TASK predicts that C substituting for O near the a-HfO2/a-InGa3Zn2O8 interface (z = 6.8 Å into amorphous InGa3Zn2O8, with z = 0 at interface 2) (remark: one site in one model; shallow levels aren't counted; the defect moves or rebonds away from this site; includes a wider rearrangement of the stack) has an energetically favored charge state with the Fermi level at the top of the valence band of amorphous InGa3Zn2O8 of 6 e and a stable charge state with the Fermi level at the conduction band minimum of a-InGa3Zn2O8 of -2 e.

TASK predicts that Zn substituting for Al near the a-Al2O3/a-InGa3Zn2O8 interface (2.0 Å deep in the a-Al2O3 layer measured from interface 2, bonded to 4 O) (remark: one site in one model; shallow levels aren't counted) has an energetically favored charge state with the Fermi level at the top of the valence band of amorphous InGa3Zn2O8 of 1 e and a stable charge state with the Fermi level at the conduction band minimum of a-InGa3Zn2O8 of -1 e.